Simulation summary

B5N3PAs in Imm2, +2.25% shear strain between [001] and [100] | DFT-HSE06 (remark: without LO-TO splitting) | highest zone-center phonon frequency: 1070 cm-1
HfTe3 in P2_1/m | rVV10 | volume: 30 Å³/atom